Calculated properties

When an O atom (bonded to 1 In and 2 Ga at 1.83 to 2.29 Å) in amorphous InGaZnO₄ with a low mass density of 4.75 g cm⁻³ (defect-free quenched configuration #8) is calculated with r²SCAN (remark: such values missed their lab check; a learned potential made the glass), the ¹⁷O quadrupole coupling constant (C_Q) is -4.92 MHz and the quadrupole asymmetry parameter η is 0.52.